* rhombohedral LaLuO3 in R-3, #148: r2SCAN meta-GGA V/N 16 Å^3/atom
* tetragonal Pd2CuIn3 in P4/mmm, #123: HSEsol V/N 17 Å^3/atom
* tetragonal Cs2PtF4Cl2 in I4/mmm, #139: r2SCAN meta-GGA directionally averaged hole effective mass (harmonic mean) 2.467 m0
* hexagonal TiCr6P4 in P-6m2, #187, substitutional As impurity at the P site (As_P) (6-fold site), with 25% arsenic: PBEsol+DMFT max. long-lived d moment (PM state) 0.712 μ_B, largest instantaneous d-shell moment m_inst 2.076 μ_B
* orthorhombic NbVN2 in Imm2, #44: DFT (PBEsol) a-axis length 2.846 Å, cell parameter along the b axis 5.490 Å, c lattice constant 4.903 Å, calculated density 7.451 g cm⁻³, mean nearest-neighbor separation 2.117 Å, shortest interatomic distance 2.115 Å
* HfZr2TiS2O6 in C2: SCAN (remark: doubtful) CBM effective mass 5.42 m0
* orthorhombic MoP2 in Cmc21, #36, (100) facet, t_film = 6.2 Å: r2SCAN+rVV10 DOS within ~0.2 eV of EF 0.720 states/eV per atom
* trigonal La4Au2Ag3 in P-3m1, #164, (11-20) facet, t_film = 10.2 Å: PET-OMAD-S (machine-learned potential) surface energy 0.8 J/m^2